When Na4Tm3ScTe8 (R-3m) is calculated with r2SCAN+rVV10 (remark: 4f levels left out), the computed E_gap is 1.30 eV.
We ran r2SCAN on Ca2LaSiN (P4/mmm) and found that its N quadrupolar coupling magnitude is 0.997 MHz and its frequency of the uppermost N NQR line is 0.748 MHz.
When In3Te (P63/mmc) is calculated with r2SCAN+rVV10, the DOS(E_F) is 0.38 per eV per atom.
We ran r2SCAN+rVV10 on SrCa2AsCl3 (P4/mmm) and found that its ⟨V_Bader⟩(Sr) is 18.2 Å^3, its ⟨V_Bader⟩(Ca) is 14.4 Å^3, its ⟨V_Bader⟩(As) is 42.7 Å^3 and its ⟨V_Bader⟩(Cl) is 35.6 Å^3.
When MnMoN2 (Pbcm) is calculated with GW (G0W0 from r2SCAN), the computed E_gap is 0.84 eV.
We ran r2SCAN on BaPdInSn (R3m) and found that its bulk modulus B_0 is 50 GPa.
When TlLa2IO8 (C2/m) is calculated with r2SCAN, the formation energy per atom is -1.88 eV atom⁻¹.
We ran r2SCAN on CaPtIn5 (P4/mmm) and found that its plasma energy is 5.59 eV, its RMS Fermi velocity is 9.52 ×10⁵ m/s, its bulk resistivity × electron mean free path is 15.8 ×10⁻¹⁶ Ω m², its ω_p,min is 5.17 eV, its ħω_p (max) is 5.78 eV and its product of bulk resistivity and mean free path (ρ_0λ) along the optimal axis is 14.9 ×10⁻¹⁶ Ω m².
When Sr4GeP4 (P42/nmc) is calculated with HSE06, the computed E_g (direct) is 0.98 eV and the computed band gap including spin-orbit coupling is 0.96 eV.
We ran r2SCAN on Mn2PtAu6 (C2/m) and found that its ⟨V_Bader⟩(Mn) is 10.9 Å^3, its ⟨V_Bader⟩(Pt) is 18.5 Å^3 and its ⟨V_Bader⟩(Au) is 18.4 Å^3.
When CdIrTeO6 (P-31c) is calculated with r2SCAN, the magnetic moment is 0.11 μ_B/atom.
When KCe2S6 (Immm) is calculated with r2SCAN+rVV10, the centroid of the occupied S 3p PDOS (E_F = 0) is -3.24 eV.
We ran r2SCAN on C14 Laves phase Li2Ca (P63/mmc) and found that its ⟨V_Bader⟩(Li) is 4.9 Å^3 and its ⟨V_Bader⟩(Ca) is 55.2 Å^3.
When NdCuS2 (P21/c) is calculated with r2SCAN, the electron mass parallel to the b-axis is 0.37 m_0, the effective mass of electrons at an angle of 19° to [101] is 0.38 m_0 and the m_e* at 20° from a is 1.2 m_0.
When NH4Sb(PO4)F·H2O (P-1) is calculated with r2SCAN+rVV10, the formation energy per atom is -1.44 eV atom⁻¹.
When Tl2Cr2US6 (C2/m) is calculated with r2SCAN, the first-neighbor distance r(Cr–S) is 2.45 angstrom, the first-neighbor distance r(U–S) is 2.68 angstrom and the first-neighbor distance r(Tl–S) is 3.16 angstrom.
We ran r2SCAN shifted to the HSE06 gap on NaTlCd2O4 (I4/mmm) and found that its zero-frequency electronic refractive index is 2.28, its ε_inf is 5.22, its real part of the complex refractive index at 589 nm is 2.58, its Δn(λ → ∞) is 0.013, its birefringence at 589 nm is 0.107 and its photon energy hν at the 1 per micron onset of direct absorption is 2.08 eV.
We ran r2SCAN on Na3H2At (I4/mmm) and found that its computed E_g (direct) is 4.18 eV, its computed band gap including spin-orbit coupling is 3.43 eV and its computed lowest direct energy gap with spin–orbit effects is 3.78 eV.
We ran r2SCAN+U on AcMnTeO6 (Cc) and found that its formation energy per atom is -2.30 eV atom⁻¹.
We ran r2SCAN+rVV10 shifted to the HSE06 gap on Cs5TcO4F2 (Amm2) and found that its n_a(589 nm) is 1.76, its refractive index n along [010] at λ = 589 nm is 1.75 and its c-axis refractive index at 589 nm is 1.76.
When Na3AsBr6 (P21/c) is calculated with r2SCAN+rVV10, the average Na Bader charge is 0.88 e, the average As Bader charge is 1.09 e and the average Br Bader charge is -0.62 e.
We ran HSE06 on Cs2MoSe4 (Pnma) and found that its computed E_g (direct) is 1.85 eV and its computed band gap including spin-orbit coupling is 1.82 eV.
When CaRh6Sn3Si (P-6m2) is calculated with r2SCAN, the bulk modulus B_0 is 162 GPa.
We ran r2SCAN on Ni2Zn (P2/m) and found that its DOS(E_F) is 0.74 per eV per atom.
When V2Ni3Ga (Cmmm) is calculated with r2SCAN, the volume is 12.1 A^3/atom.
We ran r2SCAN+rVV10 on Y4BiTeSe2 (P2/m) and found that its volume-normalised absorption cross-section of a small spherical particle in water over 400–700 nm is 19 μm²/μm³ and its volume-normalised absorption cross-section of a small spherical particle in water over 700–1350 nm is 12 μm²/μm³.
When Ta4VMo3 (Pmmm) is calculated with r2SCAN, the formation energy per atom is -0.16 eV atom⁻¹.
We ran r2SCAN on Fe5Si (Cmmm) and found that its interband part of Im ε(ω) at a photon energy of 3 eV is 14 and its interband part of Im ε(ω) at a photon energy of 5 eV is 6.9.
When Pd8In2Ge (Immm) is calculated with r2SCAN, the Pd 4d PDOS at E_F (states/eV/Pd atom) is 0.24, the In 5s PDOS at E_F (states/eV/In atom) is 0.069, the In 5p PDOS at E_F (states/eV/In atom) is 0.38, the Ge 4s PDOS at E_F (states/eV/Ge atom) is 0.053 and the Ge 4p PDOS at E_F (states/eV/Ge atom) is 0.41.
We ran r2SCAN+U on Mn3Cr2Sb(PO4)6 (P1) and found that its Sb 5p orbital occupancy per atom is 1.1, its centroid of the occupied Sb 5p PDOS (E_VBM = 0) is -8.67 eV, its P 3p orbital occupancy per atom is 1.0, its centroid of the occupied P 3p PDOS (E_VBM = 0) is -6.71 eV, its O 2p orbital occupancy per atom is 5.0 and its centroid of the occupied O 2p PDOS (E_VBM = 0) is -4.62 eV.
When K2PbCeBr8 (P2/m) is calculated with r2SCAN+rVV10, the Ce 4f orbital occupancy per atom is 1.0, the centroid of the occupied Ce 4f PDOS (E_VBM = 0) is -1.62 eV, the Br 4p orbital occupancy per atom is 5.4 and the centroid of the occupied Br 4p PDOS (E_VBM = 0) is -1.74 eV.
We ran r2SCAN on Tm2Mo2C3 (C2/m) and found that its colour parameter L* is 72, its a* value is 1, its yellowness (b*) is 1 and its chroma C* is 1.